Calculated properties

* gallium nitride, N-site vacancy adjacent to a Fe-for-Ga substitution (V_N–Fe_Ga), net spin moment: 4 μB for charge 0, 3 μB for charge -1: DFT-HSE06 (remark: such values missed their lab check) Franck–Condon relaxation energy in charge state 0 after a vertical transition from charge state -1 0.85 eV, Huang–Rhys factor on the q = 0 potential energy surface, starting from the q = -1 structure 36, effective vibrational energy ħΩ of the charge 0 state along the 0/-1 configuration coordinate 20 meV, Franck–Condon relaxation energy in charge state -1 after a vertical transition from charge state 0 0.89 eV, Huang–Rhys factor on the q = -1 potential energy surface, starting from the q = 0 structure 29, effective vibrational energy ħΩ of the charge -1 state along the 0/-1 configuration coordinate 27 meV